Stillinger-Weber (force field) gives Cd6S4SeTe (P3m1) a C44 of 31.72 GPa, a Hill-averaged Poisson ratio of 0.250, a longitudinal sound speed in the polycrystalline material of 4.415 km s⁻¹, a polycrystalline transverse sound velocity of 2.547 km s⁻¹ and a ΘD (elastic) of 281.9 K. GW (G₀W₀@r²SCAN) gives SnSi5N8 (Pm) (+2.25% shear strain between [010] and [001]) a threshold energy for strong absorption (10 per micrometer) of 6.143 eV, a R(589 nm) of 10.70 %, a refractive index at 589 nm of 1.972, an extinction coefficient k at 589 nm of 0.000, a refractive index at 193 nm of 2.366 and an extinction coefficient k at 193 nm of 0.207. WC predicts that UCoGa5 (P4/mmm) (+1% biaxial strain in the (001) plane) has a calculated energy gap of 0.00 eV. In experiments on unstrained UCoGa5 (P4/mmm), the band gap is 0 eV (a metal, no gap). LDA predicts that Ru2FeAl (Fm-3m) (+1.6% biaxial strain in the (110) plane, other dimensions held) (remark: not the ground state) has a net spin moment of 0.73 μB/atom. r2SCAN predicts that Y6NiGe2 (P-62m) (+2% biaxial strain in the (10-10) plane, other dimensions held) has a mean nearest-neighbour (NN) spacing of 3.037 Å, a shortest bond length from Y to its first coordination sphere of 2.958 Å and a maximum distance from Y to its first-shell neighbors of 3.552 Å. PBEsol gives NbAgSi2 (P4/nmm) a cell volume per atom of 15.3 A^3/atom. SevenNet-0 (machine-learned potential) gives Ni4CoSn (C2/m) a Hill-averaged shear modulus GH of 52.39 GPa, an isotropic Young's modulus in the Voigt–Reuss–Hill (VRH) scheme of 143.7 GPa, a Hill-averaged Poisson ratio of 0.371, a longitudinal sound speed in the polycrystalline material of 5.232 km s⁻¹, a polycrystalline transverse sound velocity of 2.368 km s⁻¹ and a ΘD (elastic) of 345.1 K. HSE06 predicts that MnFe4Pt3Pd4 (Pmmm) (remark: not the ground state) has a density of electronic states g(E) within roughly 0.4 eV on either side of the Fermi level of 0.331 states/eV per atom, a DOS spin polarization near EF of -31.25 % and a largest single-site spin moment (m_max) of 4.253 μB.